DFT results

When pyridine adsorbed on W(110), with half a layer of O in threefold hollows (2×1) (non-dissociative adsorption, θ = 0.88 nm⁻²) is calculated with rev-vdW-DF2, the shortest N_ads–W_surf bond distance is 2.30 Å.